First-principles data

[PET-OMat-S (machine-learned potential)] Li2Ni13Au5 [C2/m], pair in the middle configuration: E_int of the pair (< 0 for attraction) = 0.099 eV
[DFT-r2SCAN] VNi3 [P6_3/mmc], (0001) surface, 8.2-Å-thick slab: mean distance to the closest neighbouring atom = 2.416 Å, film thickness measured between the outermost atomic centers = 6.065 Å, separation of the closest pair of atoms = 2.400 Å
[DFT (LDA)] W2TiMoS8 [P3m1], neutral W-on-Ti antisite, 48-atom cell: density of states within about 0.4 eV of the Fermi energy = 0.177 states/eV per atom
[DFT-HSE06] La2CuSn6 [Amm2], (010) surface, 8.9-Å-thick slab: calculated band-gap energy = 0.0 eV